Task: estimate the GGA-PBE result for PaC (space group Fm-3m, cubic).
Answer: formation energy from the elements -0.47 eV/atom